{"compound": "La4Ti3O12", "space_group": "R-3", "method": "r2SCAN", "enthalpy of formation [eV/atom]": -3.65}
{"compound": "Be7SiN6", "space_group": "R-3m", "system": "without spin polarization", "method": "r2SCAN", "enthalpy of formation [eV/atom]": -1.23}
{"compound": "In2Ge3O2", "space_group": "P-42_1m", "method": "r2SCAN", "enthalpy of formation [eV/atom]": -0.86}
{"compound": "SrMgRhH6", "space_group": "F-43m", "method": "r2SCAN", "enthalpy of formation [eV/atom]": -0.40}
{"compound": "PaRuSn", "space_group": "Pnma", "method": "PBEsol", "enthalpy of formation [eV/atom]": -0.48}
{"compound": "Sb2OS2", "space_group": "P2_1/m", "method": "optB86b-vdW", "enthalpy of formation [eV/atom]": -0.65}
{"compound": "KI2O5F", "space_group": "Pc", "method": "r2SCAN+rVV10", "enthalpy of formation [eV/atom]": -0.92}
{"compound": "Ba3PtN", "space_group": "Cmcm", "method": "r2SCAN", "enthalpy of formation [eV/atom]": -0.61}
{"compound": "Ag2GaSe2I", "space_group": "Cc", "method": "r2SCAN+rVV10", "enthalpy of formation [eV/atom]": -0.38}
{"compound": "scheelite-type RbTcO4", "method": "r2SCAN", "enthalpy of formation [eV/atom]": -1.85}
{"compound": "Hf3NbC4", "space_group": "Pm-3m", "method": "r2SCAN", "enthalpy of formation [eV/atom]": -0.98}
{"compound": "Cs3Na2H5", "space_group": "I4/mmm", "method": "r2SCAN+rVV10", "enthalpy of formation [eV/atom]": -0.30}
{"compound": "Ra2GeO4", "space_group": "Pnma", "method": "r2SCAN", "enthalpy of formation [eV/atom]": -2.62}
{"compound": "chalcopyrite MgSiP2", "space_group": "I-42d", "method": "r2SCAN+rVV10", "enthalpy of formation [eV/atom]": -0.52}
{"compound": "La6MgSn", "space_group": "Fm-3m", "method": "r2SCAN", "enthalpy of formation [eV/atom]": -0.30}
{"compound": "La2HgThO6", "space_group": "P6_3/mmc", "method": "r2SCAN", "enthalpy of formation [eV/atom]": -3.23}
{"compound": "Tl2FeGaSe4", "space_group": "Cm", "method": "r2SCAN+rVV10", "enthalpy of formation [eV/atom]": -0.51}
{"compound": "BiPO4", "space_group": "I41/a", "method": "r2SCAN", "enthalpy of formation [eV/atom]": -2.04, "experiment": "BiPO4 (monoclinic, P21/c): formation enthalpy = -1173 kJ/mol"}
{"compound": "HgSiO2", "space_group": "Fd-3m", "method": "r2SCAN", "enthalpy of formation [eV/atom]": -2.06}
{"compound": "LiCaCuZn3", "space_group": "P-6m2", "method": "r2SCAN", "enthalpy of formation [eV/atom]": -0.23}
{"compound": "SrLaTcH6", "space_group": "P3m1", "method": "r2SCAN", "enthalpy of formation [eV/atom]": -0.54}
{"compound": "MgPdGeO4", "space_group": "Imma", "method": "r2SCAN", "enthalpy of formation [eV/atom]": -1.66}
{"compound": "cubic Na3SbSe4", "method": "r2SCAN+rVV10", "enthalpy of formation [eV/atom]": -0.88}
{"compound": "CaCO3", "space_group": "P1", "method": "r2SCAN", "enthalpy of formation [eV/atom]": -2.42, "experiment": "CaCO3 (limestone (calcite), R-3c): formation enthalpy = -1206.9 kJ/mol (298.15 K)"}
{"compound": "LuScAl2O6", "space_group": "Pmc2_1", "method": "r2SCAN", "enthalpy of formation [eV/atom]": -3.58}
{"compound": "Hf2ZnN", "space_group": "P6_3/mmc", "method": "r2SCAN+rVV10", "enthalpy of formation [eV/atom]": -1.08}
{"compound": "SrPd2Al3", "space_group": "P6/mmm", "method": "r2SCAN", "enthalpy of formation [eV/atom]": -0.71}
{"compound": "BiO(IO3)", "space_group": "Pca2_1", "method": "r2SCAN+D4", "enthalpy of formation [eV/atom]": -0.84}
{"compound": "AgAsF6", "space_group": "R-3", "system": "without spin polarization", "method": "r2SCAN", "enthalpy of formation [eV/atom]": -2.08}
{"compound": "Cu2InGaS4", "space_group": "I-42m", "method": "r2SCAN", "enthalpy of formation [eV/atom]": -0.68}
{"compound": "InSnSeBr", "space_group": "P4/nmm", "method": "optB86b-vdW", "enthalpy of formation [eV/atom]": -0.53}
{"compound": "CsAlTe2", "space_group": "C2/c", "method": "r2SCAN+rVV10", "enthalpy of formation [eV/atom]": -1.00}